Calculations on NaGeON (#33) with HSE06 hybrid DFT yield a computed E_g^dir of 3.68 eV and a crystallographic density D_x of 4.02 g cm⁻³.